Simulation summary

## orthorhombic AsS (arsenic(II) sulfide) (P2<sub>1</sub>2<sub>1</sub>2<sub>1</sub>), neutral arsenic interstitial (As<sub>i</sub>), supercell size: 32 atoms
HSE06+D3(BJ) results
calculated gap between filled and empty levels: 1.041 eV
net spin moment of the cell: 1 μB
largest spin moment on one atom: 0.314 μB